1. a-Si3N4 with 4.3 NH2/nm² and 4.3 NH/nm², reaction C11H19O2* + H2 → Hthd + H* at a full inhibitor layer of 2,2,6,6-tetramethyl-3,5-heptanedione (enol) (bound by Hthd + NH2* → C11H19O2* + NH3; 1.7 per nm²), 1.16 nm² surface unit cell, gas-phase pressure of 10 Pa: transition-state theory on HSE06-D3(BJ)//r2SCAN+rVV10 (remark: r2SCAN+rVV10 missed its lab check on layers' densities and losses; its edge-sharing tetrahedra may be unusually reactive; one patch of a glass that a learned potential made; the slab has a lower form) Arrhenius activation energy of desorption of the gaseous product (250 °C) 0.74 eV, log10 of the rate constant of desorption of the gaseous product in s⁻¹ (250 °C) 11.2